First-principles data

amorphous phase of GeS2, one Kr atom, bottleneck of one cell, d(center–nearest atom) = 2.32 Å in the unperturbed host, guest–host d_min = 3.10 Å for Kr···S / r2SCAN+rVV10 (remark: a learned potential made the glass) / diffusion jump length λ 5.0 Å / maximum net displacement of a glass atom in the jump over the barrier 1.4 Å / E_m of that single hop from its higher-energy site (coarser settings) 0.40 eV / E_TS − E(deeper site) for that single hop at coarser settings 0.40 eV